Relaxed structures from a DFT study of the aqueous cleavage of the Al-N bond of AlCl2(H2O)-NHAl(OH)2(H2O) (a cluster model of AlN) by H2O2 (keeping its O-O bond); 3 further explicit waters

They can include metastable forms and fragments. Learned potentials proposed many of the starting structures.

The reactants' complex (2 Al, 2 Cl, 15 H, 1 N and 9 O atoms, singlet), relaxed in B3LYP-D4 in a continuum of water:
29
pbc="F F F"
O -0.874 -1.712 -1.894
Al -1.037 -0.205 -1.04
O -1.071 -0.707 0.715
O -2.41 0.836 -1.318
N 0.457 0.958 -1.286
Al 2.127 0.717 -0.401
O 1.924 0.25 1.262
Cl 3.274 -0.728 -1.563
Cl 3.147 2.631 -0.431
O 0.276 1.842 2.609
O -1.057 1.416 2.261
O 1.151 -3.283 -1.022
O 0.786 -2.343 1.453
O -1.911 2.974 0.301
H -0.959 -1.72 -2.857
H -0.405 -1.399 1.047
H -3.302 0.473 -1.229
H 0.635 1.024 -2.297
H 0.124 1.897 -1.031
H 1.646 -0.669 1.447
H 0.869 1.222 2.082
H -1.063 0.054 1.377
H -1.353 2.086 1.57
H 1.942 -2.781 -1.283
H 0.4 -2.75 -1.397
H 0.626 -3.015 2.133
H 0.973 -2.824 0.599
H -2.214 2.268 -0.328
H -2.702 3.49 0.519

The products' complex (2 Al, 2 Cl, 15 H, 1 N and 9 O atoms, singlet), relaxed in B3LYP-D4 in a continuum of water:
29
pbc="F F F"
O 1.329 -2.342 1.294
Al -0.04 -1.468 0.68
O -1.66 -2.089 0.827
O -0.212 0.145 1.5
N 0.353 -1.038 -1.148
Al -2.609 1.441 -1.139
O -2.108 0.071 -2.086
Cl -4.607 2.114 -1.642
Cl -1.228 3.129 -1.331
O -2.477 1.053 0.603
O -3.405 -0.046 0.859
O 1.922 1.536 1.385
O 1.707 1.636 -1.357
O 3.441 -0.693 1.851
H 1.213 -2.902 2.074
H -1.934 -2.863 0.317
H 0.606 0.776 1.492
H -1.047 0.64 1.217
H 0.688 -1.837 -1.695
H -2.261 0.08 -3.04
H -0.516 -0.685 -1.605
H 1.048 -0.283 -1.249
H -2.806 -0.848 0.831
H 2.566 0.803 1.563
H 1.965 1.67 0.409
H 2.344 2.074 -1.942
H 0.865 2.113 -1.491
H 2.725 -1.342 1.627
H 4.139 -0.848 1.197

An intermediate (2 Al, 2 Cl, 15 H, 1 N and 9 O atoms, singlet), relaxed in B3LYP-D4 in a continuum of water:
29
pbc="F F F"
O 0.691 1.105 1.241
Al 0.299 1.46 -0.497
O -0.456 3.029 -0.431
O 1.684 1.173 -1.521
N -0.883 0.09 -1.093
Al -0.334 -1.763 -0.942
O 1.095 -1.281 -2.219
Cl -1.68 -2.032 0.936
Cl -1.414 -3.053 -2.352
O 0.922 -2.688 0.043
O 2.103 -3.113 -0.701
O 2.144 -0.965 1.713
O -1.505 0.796 2.55
O -2.687 2.806 1.143
H -0.132 1.015 1.843
H -0.658 3.484 -1.261
H 1.484 -0.37 -2.042
H 2.559 1.531 -1.325
H -1.791 0.211 -0.635
H -1.062 0.276 -2.088
H 1.817 -1.929 -2.063
H 1.293 0.303 1.45
H 1.907 -4.049 -0.881
H 2.074 -1.258 2.635
H 1.687 -1.664 1.172
H -2.052 1.477 2.078
H -1.752 -0.06 2.145
H -1.926 2.943 0.522
H -3.426 2.527 0.581

An intermediate (2 Al, 2 Cl, 15 H, 1 N and 9 O atoms, singlet), relaxed in B3LYP-D4 in a continuum of water:
29
pbc="F F F"
O -0.18 1.032 2.078
Al 0.235 1.414 0.198
O 1.251 2.833 0.636
O 1.764 0.174 0.217
N -1.062 -0.009 -0.233
Al -0.826 -1.926 0.211
O 0.711 -1.971 -0.736
Cl -2.653 -2.615 -0.857
Cl -0.295 -4.168 1
O -1.037 -1.376 1.951
O -0.926 -2.217 3.119
O 0.797 -0.594 -3.042
O 0.539 1.656 -1.731
O -1.278 2.736 0.142
H 0.506 1.235 2.731
H 2.198 2.663 0.708
H 2.177 0.027 1.083
H 1.515 -0.738 -0.149
H -1.96 0.262 0.179
H -1.254 0.008 -1.239
H 1.194 -2.81 -0.716
H 0.743 -1.2 -2.254
H -0.655 -3.081 2.722
H -0.478 0.071 2.209
H 0.023 -0.805 -3.586
H 1.274 2.253 -1.942
H 0.65 0.831 -2.305
H -0.996 3.665 0.13
H -1.978 2.652 -0.526

An intermediate (2 Al, 2 Cl, 15 H, 1 N and 9 O atoms, singlet), relaxed in B3LYP-D4 in a continuum of water:
29
pbc="F F F"
O -0.709 -2.769 0.409
Al 0.378 -1.387 0.466
O 0.011 -0.255 1.766
O 2.094 -1.763 0.529
N -0.061 -0.445 -1.143
Al 0.654 1.289 -1.488
O 1.837 2.003 -0.252
Cl -0.421 2.459 -2.998
Cl 2.368 0.585 -2.782
O -0.728 2.072 -0.149
O -0.342 2.206 1.233
O -3.059 1.065 -0.014
O -3.173 -1.638 0.159
O 3.624 0.408 0.59
H -0.666 -3.427 1.116
H 0.175 -0.495 2.687
H 2.441 -2.457 -0.049
H 0.193 -1.058 -1.926
H -1.086 -0.395 -1.17
H 1.369 2.324 0.554
H 3.846 0.591 1.516
H 2.611 1.396 0.079
H -0.216 1.228 1.527
H -3.601 1.299 -0.784
H -3.07 0.069 0.028
H -3.588 -2.018 -0.63
H 3.106 -0.451 0.599
H -1.684 1.675 -0.12
H -2.303 -2.11 0.248

An intermediate (2 Al, 2 Cl, 15 H, 1 N and 9 O atoms, singlet), relaxed in B3LYP-D4 in a continuum of water:
29
pbc="F F F"
O -1.279 -2.173 1.892
Al -1.918 -1.228 0.549
O -1.823 0.507 0.958
O -3.533 -1.786 0.181
N -0.747 -1.325 -0.956
Al 0.7 -0.048 -1.384
O 2.003 1.37 -1.687
Cl 0.392 -0.161 -3.667
Cl 2.337 -1.668 -1.277
O 1.228 0.2 0.58
O 0.669 1.179 1.472
O -0.653 1.357 -1.197
O 1.721 3.295 0.06
O 1.323 -1.822 2.104
H 1.781 -2.549 1.656
H -2.533 0.925 1.465
H 2.53 3.627 0.479
H -3.992 -1.396 -0.575
H -0.315 -2.255 -0.954
H 2.019 1.712 -2.595
H 1.98 2.165 -1.062
H -1.582 -3.087 1.986
H -0.319 0.99 1.417
H -0.378 2.287 -1.22
H -1.248 1.234 -0.398
H -1.343 -1.336 -1.792
H 1.31 2.69 0.72
H 1.324 -0.646 1.173
H 0.346 -2.058 2.073

The products' complex (2 Al, 2 Cl, 15 H, 1 N and 9 O atoms, singlet), relaxed in B3LYP-D4 in a continuum of water:
29
pbc="F F F"
O 0.422 -2.745 -1.281
Al 0.175 -0.994 -0.874
O -1.652 -0.907 -0.809
O 0.163 0.954 -0.562
N 0.284 -0.548 -2.858
Al -1.804 1.306 2.556
O -1.481 -0.405 2.749
Cl -3.566 1.919 3.659
Cl -0.045 2.391 3.218
O -1.923 1.776 0.836
O -3.023 0.96 0.312
O 2.723 1.799 -0.074
O 0.3 -1.316 1.074
O 2.187 -0.772 -0.718
H 0.493 -3.327 -0.514
H -2.516 0.189 -0.135
H 0.986 1.423 -0.302
H -0.593 1.323 -0.019
H -0.138 -1.291 -3.421
H -2.232 -1.016 2.776
H -0.216 0.314 -3.087
H 1.239 -0.429 -3.209
H -2.083 -1.771 -0.772
H 3.15 2.449 -0.655
H 3.05 1.992 0.82
H 1.164 -1.178 1.49
H -0.4 -0.963 1.711
H 2.591 0.116 -0.56
H 2.746 -1.25 -1.349

The reactants' complex (2 Al, 2 Cl, 15 H, 1 N and 9 O atoms, singlet), relaxed in B3LYP-D4 in a continuum of water:
29
pbc="F F F"
O -1.79 1.474 -1.081
Al -0.356 0.78 -1.841
O 0.055 1.481 -3.39
O -0.479 -0.981 -2.09
N 1.004 0.997 -0.525
Al 1.409 -0.318 0.895
O -0.419 -0.647 1.369
Cl 3.692 -0.295 0.506
Cl 1.486 1.339 2.565
O -1.979 1.549 1.482
O -1.255 2.739 1.858
O 1.808 -1.709 2.272
O -1.93 -2.177 -0.153
O 1.243 -1.814 -0.357
H -2.62 1.516 -1.575
H 0.033 2.443 -3.478
H -0.5 -1.326 -2.994
H 1.889 1.13 -1.027
H 0.847 1.902 -0.068
H -0.987 0.152 1.531
H -1.954 1.575 0.461
H -0.368 2.381 2.104
H 1.172 -1.809 3
H -0.987 -1.276 0.825
H 2.695 -1.7 2.669
H -2.851 -1.877 -0.11
H -1.563 -1.786 -0.987
H 0.621 -1.621 -1.134
H 2.086 -2.122 -0.728

A reactant or product on its own (1 Al, 2 Cl, 3 H and 3 O atoms, singlet), relaxed in B3LYP-D4 in a continuum of water:
9
pbc="F F F"
O -1.45 0.322 -1.525
O -0.342 -0.628 -1.456
Al 0.061 -0.803 0.251
O 0.61 0.89 0.78
Cl -1.541 -1.28 1.582
Cl 1.704 -2.171 0.364
H -1.02 1.106 -1.911
H 0.792 1.132 1.707
H 1.186 1.432 0.208
